First-principles data

Task: estimate the r²SCAN result for Mn4FeGa [Cm].
Answer: net magnetization 0.00 Bohr magnetons per atom

Task: estimate the the study of adsorption in HSE06+D4 (starting from r²SCAN's structures) result for Cu4Te3S(010) surface [Pmn21].
Answer: H* adsorption energy ΔE_ads (hybrid DFT, HSE06+D4) -0.63 eV

Q: What does r²SCAN give for Ra2CuScO4(102) surface [P4/mmm]?
A: The surface energy γ is 0.98 J/m^2.

Task: estimate the DD-r²SCANH with spin-orbit coupling result for andalusite-type Al2GeO5.
Answer: offset of the lowest direct gap above the band gap computed with DD-r²SCANH 0.00 eV

Task: estimate the r²SCAN result for the (211) surface of Heusler Pd2ZrAl [Fm-3m].
Answer: work function 3.85 eV

As measured, AlSb (F-43m) has a hole mass of 0.4 m_e (zincblende, 300 K).
Q: What does r²SCAN+rVV10 give for AlSb (aluminum antimonide) [F-43m]?
A: The splitting between the lowest and next conduction bands at the conduction band minimum is 0.39 eV, the smallest energy separation to the next band among states near the valence band maximum is 0.00 eV, the mh* along the lightest direction is 0.38 m_0, the largest principal effective mass of holes is 0.38 m_0, the splitting between the spin-up and spin-down valence band maxima is 0.00 eV and the separation ΔE between the top valence band and the next lower band at the hole band edge is 0.00 eV.

Q: What does r²SCAN+rVV10 give for La5CuBi3(10-12) surface [P63/mcm]?
A: The work function is 3.14 eV.

Task: estimate the r²SCAN result for BaAg2F4 [Pnma].
Answer: formation energy -2.38 eV atom⁻¹

Q: What does HSE give for CaCdSeS [P3m1]?
A: The HSE06 bulk modulus is 37 GPa, the shear modulus (HSE06) is 12 GPa and the Young's modulus E from the HSE06 hybrid functional is 32 GPa.

Q: What does r²SCAN give for the (310) facet of Ta2B (ditantalum boride) [I4/m]?
A: The work function is 4.05 eV.

Task: estimate the HSE result for LaCuSe2 [P21/c].
Answer: calculated bandgap energy 1.70 eV

Task: estimate the r²SCAN result for Hf4CoBi2 [I4/mcm].
Answer: volume per atom 22.4 Å^3/atom